First-principles data

| Compound | Symmetry | Case | Method | Computed band gap [eV] |
|---|---|---|---|---|
| Pt-Au-Sn compound Pt2AuSn4 | R-3m | (10-11) surface, 11.3 Å thick film | r²SCAN | 0.00 |